| formula | space group | method | remark | result | experiment |
|---|---|---|---|---|---|
| orthorhombic YSc5In2 | Pbam, No. 55 | r2SCAN | - | plasma frequency ωp 2.36 eV; Fermi velocity vF (rms) 2.74 ×10⁵ m/s; ρλ 27.3 ×10⁻¹⁶ Ω m²; minimum plasma frequency 2.30 eV; highest plasma frequency ωp in any direction 2.46 eV; product of resistivity and electron mean free path along the most favourable axis 24.7 ×10⁻¹⁶ Ω m² | - |
| Y2Pt4ZnAl3 | P-4m2 | r2SCAN | - | N_4d(EF) of Y in states/(eV·Y atom) 0.79; N_5d(EF) of Pt in states/(eV·Pt atom) 0.20; N_3d(EF) of Zn in states/(eV·Zn atom) 0.014; N_3p(EF) of Al in states/(eV·Al atom) 0.46 | - |
| SrBiGaO4 | Cmcm | r2SCAN | - | Bi quadrupolar coupling magnitude 446 MHz; frequency of the uppermost Bi NQR line 73.0 MHz; Vzz at the Ga nucleus 10.4 ×10²¹ V/m²; gallium electric field gradient (EFG) asymmetry parameter 0.73; Ga quadrupolar coupling magnitude 43.0 MHz; frequency of the uppermost Ga NQR line 23.4 MHz | - |
| barium tungstate-II | - | r2SCAN | - | second-order elastic constant C11 157 GPa; second-order elastic constant C12 35.0 GPa; second-order elastic constant C13 57.5 GPa; second-order elastic constant C22 131 GPa; second-order elastic constant C23 44.3 GPa; second-order elastic constant C33 111 GPa | - |
| cubic ZrFeCoGa | F-43m, No. 216 | r2SCAN | - | average volume per atom 14.2 Å³ per atom | - |
| tetragonal IrPdP | P4/nmm, No. 129 | r2SCAN | - | R(450 nm) 49 %; R(550 nm) 46 %; R(633 nm) 54 %; R(650 nm) 55 % | - |
| hexagonal V4GaC2S | P-6m2, No. 187 | r2SCAN | - | ε′(633 nm) 5.3; imaginary relative permittivity (2nk) at 633 nm 17 | - |
| trigonal TaW2 | P-3m1, No. 164 | r2SCAN | - | ε′(633 nm) -2.4; imaginary relative permittivity (2nk) at 633 nm 23 | - |
| CsAuF4 | Immm | r2SCAN | - | rigidity modulus 9.1 GPa; Young modulus 24.1 GPa; Poisson ratio 0.32; mass per unit volume 5.95 g cm⁻³; bulk modulus under hydrostatic loading 20.1 GPa; universal anisotropic index 1.3 | - |
| orthorhombic YFe6Sn6 | Immm, No. 71 | r2SCAN | - | DOS at EF with SOC 0.38 per eV per atom | - |
| monoclinic Ba4Mg(CN2)4F2 | P21/c, No. 14 | r²SCAN with spin–orbit coupling | - | valence-band spin splitting Δv 0.00 meV; valence-band spin-splitting coefficient α 0.00 eV Å; magnitude of the conduction-band spin splitting 0.00 meV; spin-splitting strength α in the conduction band 0.00 eV Å | - |
| orthorhombic LuCd3 | Cmcm, No. 63 | r2SCAN | - | Vzz at the Lu nucleus -7.99 ×10²¹ V/m²; lutetium electric field gradient (EFG) asymmetry parameter 0.47; Lu quadrupolar coupling magnitude 674 MHz; frequency of the uppermost Lu NQR line 141 MHz | - |
| rhombohedral Li8RhO6 | R-3, No. 148 | HSE06 | - | computed smallest direct gap 1.75 eV | - |
| Sr2Mg3Cu2 | C2/m | r2SCAN | - | plasma frequency ωp 4.44 eV; Fermi velocity vF (rms) 6.41 ×10⁵ m/s; ρλ 17.2 ×10⁻¹⁶ Ω m²; minimum plasma frequency 3.76 eV; highest plasma frequency ωp in any direction 5.24 eV; product of resistivity and electron mean free path along the most favourable axis 13.4 ×10⁻¹⁶ Ω m² | - |
| Pd2ZnIn | P4/mmm | r2SCAN | - | number of 4d electrons per palladium atom in filled states 9.5; centre of gravity of the occupied Pd 4d states with respect to the Fermi energy -3.31 eV; number of 3d electrons per zinc atom in filled states 10; centre of gravity of the occupied Zn 3d states with respect to the Fermi energy -7.52 eV; number of 5s electrons per indium atom in filled states 1.1; centre of gravity of the occupied In 5s states with respect to the Fermi energy -6.78 eV | - |
| monoclinic Y5GaSe5 | C2/m, No. 12 | r²SCAN+rVV10 | - | absorption cross section per particle volume (C_abs/V) for a small sphere immersed in water, 400 to 700 nm 10 μm²/μm³; absorption cross section per particle volume (C_abs/V) for a small sphere immersed in water, 700 to 1350 nm 9.1 μm²/μm³ | - |
| monoclinic Cs2Tb6N2Te7 | C2/m, No. 12 | r²SCAN+rVV10 | - | N quadrupolar coupling magnitude 0.823 MHz; frequency of the uppermost N NQR line 0.795 MHz | - |
| Hf2Zr2N3 | C2/m | r2SCAN | - | Im ε_inter at ħω = 3 eV 11; Im ε_inter at ħω = 5 eV 4.6 | - |
| tetragonal BaAu2Zn2 | I4/mmm, No. 139 | r2SCAN | - | mean net atomic charge of Ba from Bader analysis 1.34 e; mean net atomic charge of Au from Bader analysis -0.98 e; mean net atomic charge of Zn from Bader analysis 0.31 e | - |
| tetragonal Pd4CuAu3 | I4/mmm, No. 139 | r2SCAN | - | Cu quadrupolar coupling magnitude 2.05 MHz; frequency of the uppermost Cu NQR line 1.03 MHz | - |
| trigonal BaSrPuO6 | P312, No. 149 | HSE06 | - | computed E_gap 2.42 eV | - |
| monoclinic Mg2TeO5 | C2/c, No. 15 | r²SCAN with spin–orbit coupling | - | valence-band spin splitting Δv 0.00 meV; valence-band spin-splitting coefficient α 0.00 eV Å; magnitude of the conduction-band spin splitting 0.00 meV; spin-splitting strength α in the conduction band 0.00 eV Å | - |
| triclinic Ag3Pd3RhO8 | P-1, No. 2 | r2SCAN | - | magnetic moment per atom 0.06 μB per atom | - |
| tetragonal La2MgAg3In4 | P-4m2, No. 115 | r2SCAN | - | absorption cross section per particle volume (C_abs/V) for a small sphere immersed in water, 400 to 700 nm 20 μm²/μm³; absorption cross section per particle volume (C_abs/V) for a small sphere immersed in water, 700 to 1350 nm 6.8 μm²/μm³ | - |
| FeF3 | Pm-3m | r²SCAN+U | - | Néel point 459 K; mean-field critical temperature 656 K; Curie–Weiss temperature -719 K; magnon energy bandwidth 68 meV; maximum spin wave speed c_max 23 km s⁻¹ | FeF3 (R-3c): Néel temperature 365 K (weak ferromagnet); FeF3 (rhombohedral, R-3c): Curie-Weiss temperature -610 K (single crystal) |
| YMg3In2 | C2/m | r2SCAN | metallic, and in good metals electrons carry most of the heat | ratio of bulk to shear moduli (K/G) 1.69; longitudinal sound velocity vL 4.43 km s⁻¹; vt 2.55 km s⁻¹; mean sound velocity vm 2.83 km s⁻¹; Debye temperature θD 292 K; theoretical minimum κL 0.64 W/m-K | - |
| orthorhombic Rh2AsO6 | Pnnm, No. 58 | r2SCAN | - | As–O nearest-neighbor distance 1.85 Å; Rh–O nearest-neighbor distance 1.99 Å | - |
| tetragonal Cs2Cu2CrS4 | P42/mcm, No. 132 | r2SCAN | - | magnetic moment per atom 0.22 μB per atom | - |
| CsNa2TiCl6 | P1 | HSE06 | - | computed E_gap 2.78 eV | - |
| SrPd5Sb2 | Immm | r2SCAN | - | unscreened free-carrier plasma energy ħω_p 3.57 eV; lowest principal unscreened plasma frequency 3.30 eV; energy of the lowest-lying plasmon 13.11 eV; plasmonic quality factor −ε1/ε2 at 633 nm 0.27; fraction of incident sunlight absorbed by an opaque specimen 41 %; T_vis of a 10 nm film 35 % | - |
| hexagonal MnV3S8 | P63mc, No. 186 | r2SCAN | - | second-order elastic constant C11 118 GPa; second-order elastic constant C12 37.4 GPa; second-order elastic constant C13 31.8 GPa; second-order elastic constant C33 93.0 GPa; second-order elastic constant C44 35.4 GPa | - |
| monoclinic MoCrC | P21/c, No. 14 | r2SCAN | - | average volume per atom 11.5 Å³ per atom | - |